Computed values

We ran harmonic transition-state theory on r2SCAN+rVV10//rev-vdW-DF2 on the reaction Ni(CH2CHCH2)(Cp)* → Ni(CH2CHCH)(Cp)* + H* on Ni-terminated δ-Ni2Si(100) (axes b < a < c) precovered with 7.6 H per nm² (1.05 nm² cell) (remark: the same calculation in rev-vdW-DF2 missed its lab check on clean surfaces' barriers; the layer rearranges into a higher form than its reference, and a lower one may exist; an adsorbate's ring lies on the surface, and has nearly left its metal; the barrier may be too high, as the path starts above the reactants' lowest state; may be too fast, as any rise to the separated fragments isn't counted) and found that its base-10 logarithm of the forward reaction rate constant in s⁻¹ at 200 °C is 3.3, its base-10 logarithm of the forward reaction rate constant in s⁻¹ at 300 °C is 5.0 and its base-10 logarithm of the forward reaction rate constant in s⁻¹ at 400 °C is 6.2.

We ran LDA on Al/V co-doped orthorhombic Pbcn HfO2 with 9.38% Al and 9.38% V on the cation sites (stress-free, one quasi-random Hf26Al3V3O64 cell) (remark: not checked against measurements) and found that its energy referenced to the polar Pca21 structure is 33.0 meV per formula unit.

When the reaction Zr* + 4 F* + 2 HBr(g) → Zr vacancy + ZrF2Br2(g) + 2 HF(g) at a top Zr atom (originally bonded to 6 F; already out on the surface, 6.4 Å from its lattice site) on fluorinated monoclinic ZrO2(-111), with 18.0 F per nm² (in a rebuilt form of the surface, 1.33 nm² cell) is calculated with HSE06-D3(BJ)//r2SCAN+rVV10 (remark: r2SCAN+rVV10 missed its lab check on which materials etch; the surface has many rebuilt forms, and lower ones may exist; the surface is metastable, as it has a lower form), the overall energy of reaction per atom etched is 2.70 eV.

When Ti diffusion along the bcc W Σ5[001](310) STGB is calculated with PBEsol (remark: the same calculation in r2SCAN missed its lab check), the total activation energy for diffusion along [001] is 3.66 eV, the total activation energy for diffusion along [1-30] is 3.66 eV, the activation energy in the easiest direction minus the bulk value is -1.63 eV and the segregation-corrected activation energy difference, Q_gb + E_seg − Q_bulk (easiest direction) is -1.54 eV.

When the recoil ejection of N from the surface of TiN(111), with a full layer of O in the places of the next N (kick along the outward normal to the N atom, which has 6 N-Ti bonds to the surface and lies 2.18 Å below the highest atom, 0.93 nm² cell at 0 K) is calculated with r²SCAN (remark: not checked against measurements), the frozen-geometry removal energy E_rem of neutral N is 8.16 eV.

When an N atom (in C8H25N4Sn; bonded to H, 2 C and Sn; donating an H bond to O) of reacted Sn(NMe2)4 (turned into C8H25N4Sn (with H from the slab, on Hf and O)) on hydroxylated monoclinic HfO2(001), with 7.6 bridging OH per nm² (coverage 0.95 per nm²) is calculated with HSE06 ΔSCF on r2SCAN+rVV10 geometries (remark: not checked against measurements; other products may be lower), the XPS chemical shift of N 1s relative to nitrogen bonded to 2 C and Sn in gaseous tetrakis(dimethylamino)tin is 1.58 eV.

We ran optB86b-vdW on r2SCAN geometries on Ga on Ta's site in Ta2N (space group P-31m) (remark: not checked against measurements) and found that its solution energy of Ga relative to bulk Ga and bulk Ta is 2.46 eV.

When the reaction Si3H8* → SiH3SiH2* + SiH3* on Si-terminated PtSi(011) (axes b < a < c) precovered with 15.8 Si per nm² (1.58 nm² cell) is calculated with r2SCAN+rVV10//rev-vdW-DF2 (remark: the same calculation in rev-vdW-DF2 missed its lab check on clean surfaces' barriers; the search may have missed a lower arrangement of the layer; the clean surface was searched harder than the layer), the change in apparent activation energy relative to the clean surface, both measured from the gas phase is 0.56 eV.

When IrCl(CO)3 adsorbed on the Ir(111) surface precovered with 6.8 × 10^14 Cl atoms/cm² (1.03 nm² cell) is calculated with RPBE//rev-vdW-DF2 (remark: the same calculation in rev-vdW-DF2 missed its lab check on clean surfaces; it may split as it lands), the weakening of adsorption relative to the clean surface (positive if weaker) is 2.24 eV.

When a substitutional iron atom in hexagonal rhenium (space group P63/mmc) is calculated with PBEsol on r2SCAN geometries, the local magnetic moment on Fe is 0 μB.

We ran r2SCAN ΔSCF on r2SCAN+rVV10 geometries on a surface Cl atom (bonded to Ge, and to Mg of the adsorbate; 0.2 Å below the adsorbate-free surface's top heavy atom) beside reacted MgCp2 (turned into C10H10ClMg (with Cl from the slab, on Cl and Si)) on (2×1)-reconstructed Si0.5Ge0.5(100) with each dimer atom capped by a single Cl (coverage 0.82 per nm²) (remark: its lab check passed, but had no case like this; one random arrangement of the alloy; other products may be lower) and found that its Cl 2p3/2 BE (vs. E_vac of the adsorbate-free surface, one-point calibration to experiment) is 204.70 eV.

We ran r2SCAN on r2SCAN+rVV10 geometries on the reaction La-O + HCl → La-Cl + H-O of one molecule with one La-O bond in La2O3 in non-crystalline form (at one 2.41 Å bond picked as typical, with the attacked La bonded to 6 O, and the leaving O to 4 La at angles of 95°, 98° and 110° to the bond) (remark: the same calculation in r2SCAN+rVV10 missed its lab check on reaction energies; a learned potential made the glass; other bonds change too; the search is unsure in glasses with a metal; the molecule falls apart with no barrier; the attacked bond doesn't fully break) and found that its reaction energy ΔE referenced to the isolated molecule and the bare glass, negative if favorable is -1.32 eV.

We ran r²SCAN on an O atom (bonded to 2 In, 1 Ga and 1 Zn; 3.13 Å from the defect) at an O vacancy (charge 0; the missing O was bonded to 3 In and 1 Ga; nearest metals In at 1.7 Å, In at 2.3 Å, Ga at 2.5 Å, Ga at 2.8 Å and In at 2.8 Å) in amorphous In-Ga-Zn-O (In:Ga:Zn = 2:3:1) (remark: such values missed their lab check; a learned potential made the glass) and found that its ¹⁷O quadrupole coupling constant (C_Q) is -3.56 MHz and its η_Q is 0.69.

When the loss of one H atom from adsorbed Mo(CH2CHCHCH2)2 to the Mo(110) surface, leaving Mo(CH2CHCHCH2)(CH2CHCCH2)* and H* is calculated with rev-vdW-DF2 (remark: this method missed its lab check), the activation energy from the adsorbed reactant is 0.59 eV.

When gaseous GeCl2(OMe) (name: dichloro(methoxo)germanium) is calculated with binary-encounter-Bethe (BEB) theory on G0W0 levels//ωB97X-D3(BJ) (remark: not checked against measurements), the total ionisation cross section σ_ion for 10 eV electrons is 0.0449 Å², the total ionisation cross section σ_ion for 12 eV electrons is 0.267 Å², the total ionisation cross section σ_ion for 15 eV electrons is 1.97 Å², the total ionisation cross section σ_ion for 20 eV electrons is 5.36 Å², the total ionisation cross section σ_ion for 30 eV electrons is 10.1 Å² and the total ionisation cross section σ_ion for 50 eV electrons is 13.9 Å².

When an O atom (neighbours Ga at 1.88 Å (which has 4 O), Zn at 1.99 Å (4 O), Zn at 2.08 Å (5 O), Zn at 2.20 Å (4 O); 2.79 Å from the defect) at an O vacancy (charge 0; the missing O was bonded to 2 In and 2 Zn; nearest metals Zn at 1.4 Å, In at 1.8 Å, Zn at 2.3 Å, In at 3.1 Å and Zn at 3.2 Å) in amorphous In-Ga-Zn oxide (In:Ga:Zn = 1:3:2) (1 eV broadening, energy scale calibrated to ZnO's measured peak) is calculated with r2SCAN with a full core hole (remark: not checked against measurements; a learned potential made the glass), the O K-edge absorption intensity at the top of peak 1 of 4 (as a cross section) is 1.23 Mb, the maximum cross-section σ_max of O K-edge absorption peak 2 of 4 is 0.73 Mb, the σ_peak (O K-edge XAS, peak 3 of 4) is 0.49 Mb and the oxygen K-edge X-ray absorption cross section at peak 4 of 4 is 0.48 Mb.